Simulation summary

compound & symmetry & system & functional & remark & result \\
\hline
an As dangling bond (backed by two Ga and one In) near the interface of Al2O3 on In0.5Ga0.5As(110) & - & 1.0 Å into the In0.5Ga0.5As from interface 1, the upper (110) face of In0.5Ga0.5As against Al2O3, total charge 0, reaction: among the atoms of As• + HF, a step that breaks As-H and forms As-H & DFT-r2SCAN & one path at one site in one model; a more direct path may be much lower; not checked against measurements & E$_{TS}$ relative to neutral DB + HF(g) 0.43 eV \\
RuAl (CsCl prototype), Σ5 (210)[001] symmetric tilt GB, Ti on Ru site & - & 1 solute atom per 1.19 nm² & DFT-PBEsol & not checked against measurements & E$_{seg}$,min (from a substitutional site in bulk RuAl, negative if bound) -1.91 eV \\
the transition state of the gas-phase protolysis GaF2I + HI → GaFI2 + HF & - & singlet path & ωB97X-D3(BJ) & - & r_H–F (forming bond) 1.44 Å; Mayer bond order of the forming H-F bond 0.19 \\
Ge(100)-(2×1), with one SH and one H on each dimer, and every SH on the same side of the row & - & band of the Ge-S stretch of SH bonded to Ge (2 modes per cell) at the reacting site before the step S-H* + SiMe3(NMe2) → S-SiMe3* + HNMe2, 1.3 nm² cell & DFT-PBEsol & - & ⟨d⟩ of the stretching bonds 2.259 Å \\
vanadium nitride VN & P-6m2, #187 & Fe hopping between interstitial positions & RPBE on r²SCAN geometries & not checked against measurements & E$_{m}$ (3D) 2.04 eV; solution energy at the highest saddle point, relative to bulk Fe 9.30 eV \\
non-crystalline In–Ga–Zn oxide with [In]:[Ga]:[Zn] = 3:1:2 & - & O atom (neighbours Zn at 1.95 Å (which has 4 O), In at 2.06 Å (6 O), In at 2.08 Å (5 O)), defect-free, melt-quenched sample 7, broadened by 1 eV, energy scale aligned to the experimental peak of ZnO & r²SCAN with half a core hole & not checked against measurements; a learned potential made the glass & O K-edge absorption cross section at the 1st of 4 peaks 0.83 Mb; maximum cross-section σ$_{max}$ of O K-edge absorption peak 2 of 4 0.89 Mb; σ$_{abs}$ at the 3rd of 4 O K-edge peaks 0.88 Mb; σ$_{abs}$ at the 4th of 4 O K-edge maxima 0.78 Mb \\
monoclinic ZrO$_{2}$ & - & $\mathrm{C_{O}}$–$\mathrm{Ca_{Zr}}$, charge -1, spin 1/2, on the O site with 3 Zr at a mean 2.09 Å, about C1 symmetry, nucleus: Zr with 6 O at 2.05 to 2.31 Å and 1 C at 2.25 Å, 2.25 Å from the atom with the most spin & DFT-HSE06 & the isotropic part is numerically unsure by about 3 MHz; the isotropic part lacks core polarization & isotropic hyperfine parameter a for zirconium-91 11.2 MHz \\
hafnium zirconium oxide HfZrO$_{4}$ & Pc, #7 & $\mathrm{Si_{Hf}}$–$\mathrm{v_{O}}$, polar orthorhombic phase, Hf and Zr in alternate (001) planes, charge +1, spin 1/2, on the O site with 2 Hf and 2 Zr at a mean 2.19 Å, about C1 symmetry, nucleus: Zr with 6 O at 2.06 to 2.27 Å, 3.4 Å from the atom with the most spin & DFT-HSE06 & this charge is never the stable one & local spin population from Voronoi analysis 0.167 electrons; site-projected net spin of s character (PAW sphere) 0.010 electrons; integrated p spin density inside the atomic PAW sphere 0.004 electrons; atomic d spin population ρ$_{d}$ (PAW sphere) 0.076 electrons; atomic f spin population ρ$_{f}$ (PAW sphere) 0.001 electrons \\
splitting of the Ge–N bond of GeF$_{3}$-NHGe(OH)$_{3}$ (a molecular model of the oxidised surface of germanium nitride) on reaction with HF in water & - & 3 additional explicit water molecules, 1 M etchant, associative mechanism & ωB97M-V/C-PCM//B3LYP-D4 & this method missed its lab check; the change with temperature is unreliable & log10 of the reaction rate per bond in 1/s from the Eyring equation at 80 °C with 1 M etchant 5.4 \\
decomposition of Al(CH$_{3}$)$_{2}$Cl* to Al(CH$_{3}$)$_{2}$* + Cl* over aluminum-terminated Al$_{3}$Ti(110) with preadsorbed fluorine (15.0 atoms/nm²) & - & periodic surface cell of 1.4 square nanometres & optB88-vdW//rev-vdW-DF2 & the same calculation in rev-vdW-DF2 missed its lab check on clean surfaces' barriers; the layer has a lower arrangement that the search missed; the surface itself rearranges; the layer rearranges into a higher form than its reference, and a lower one may exist; may include a further rebuilding of the surface; any barrier to entering the layer is left out; only an estimate, as no saddle converged & apparent activation barrier, referenced to the gas-phase reactant -1.33 eV \\
4H-SiC & - & $\mathrm{Mg_{Si}}$–$\mathrm{F_{i}}$, 4H polytype, charge 0, spin 1/2, on the quasi-cubic site of Si, about Cs symmetry, nucleus: Mg with 1 F at 1.79 Å, 4 C at 2.02 to 2.29 Å and 3 Si at 2.56 to 2.64 Å, part of the defect, 2.19 Å from the atom with the most spin & DFT-HSE06 & the isotropic part lacks core polarization & smallest-magnitude principal value of the ²⁵Mg hyperfine tensor -4.11 MHz; magnesium-25 hyperfine interaction along the principal axis of second-strongest coupling 4.54 MHz; largest-magnitude ²⁵Mg A-tensor eigenvalue 4.64 MHz \\
the gas-phase ligand exchange BH(CH3)2 + BH3 → BH2CH3 + BH2CH3 & - & - & collision-limit rate theory on PW6B95-D3(BJ)//ωB97X-D3(BJ) & not checked against measurements; no saddle was found, and the real rate may be far lower; the pair may be trapped as a complex & common logarithm of an upper bound on the second-order rate coefficient in cm³ molecule⁻¹ s⁻¹ at 100 °C in the infinite-pressure limit -9.2; common logarithm of an upper bound on the second-order rate coefficient in cm³ molecule⁻¹ s⁻¹ at 200 °C in the infinite-pressure limit -9.2; common logarithm of an upper bound on the second-order rate coefficient in cm³ molecule⁻¹ s⁻¹ at 300 °C in the infinite-pressure limit -9.1; common logarithm of an upper bound on the second-order rate coefficient in cm³ molecule⁻¹ s⁻¹ at 400 °C in the infinite-pressure limit -9.1 \\
alpha-Ga$_{2}$O$_{3}$ & - & $\mathrm{Cr_{Ga}}$ defect, uncharged, 3 unpaired electrons per defect, mean over crystal directions & PBEsol (partly with r²SCAN force constants) + T-matrix and Boltzmann transport & the same calculation in r2SCAN missed its lab check; leaves out scattering by the defect's spin or reorientation & defect concentration for a 10% reduction in lattice thermal conductivity at 300 K 6e+20 cm^-3 \\
aqueous-phase [Cu(C$_{6}$H$_{12}$NO$_{4}$)(H$_{2}$O)$_{2}$]+ & - & octahedral, doublet, ligand bound by 2 alcohol OH, 1 amine N and 1 carboxyl O, protonated at coordinated alcohol O ×2; ligand, in any protonation state: bicinate & B3LYP-D4/C-PCM with 12 explicit outer waters & - & mean length of the Cu–O bonds to the ligand's carboxyl donors 1.952 Å; d$_{av}$(Cu–N_amine) 2.109 Å; mean interatomic distance from Cu to the ligand's alcoholic OH 2.431 Å; average Cu–O distance to the coordinated water molecules 2.026 Å; number of H-bonds donated by the solute to the outer waters 6; n$_{HB}$ accepted from outer-shell waters 5 \\
gas-phase silylation TaH3Cp2 + Si2H6 → TaH2(SiH3)Cp2 + SiH4 & - & - & PW6B95-D3(BJ)//ωB97X-D3(BJ) & not checked against measurements & H(products) − H(reactants) at 298 K -45.0 kJ mol⁻¹ \\
solid MnCl$_{2}$ & R-3m & etch reaction MnCl2(s) + N2H4(g) → MnCl2(N2H4)(g) & ωB97M-V//r²SCAN+rVV10 & only r2SCAN+rVV10 has a lab check's verdict & overall reaction energy, normalised to the number of atoms removed 1.30 eV \\